Computed values

DFT (PBE) gives MgCuPBr (P4/mmm, #123) a density of states within about 0.2 eV of the Fermi energy of 0.624 states/eV per atom and an average Fermi velocity of 4.125 10⁵ m/s.
DFT (r2SCAN) gives Ag2In2Sn (Cm) (remark: doubtful: it includes the strain energy of another functional's geometry) a heat of formation of 0.1 eV/atom.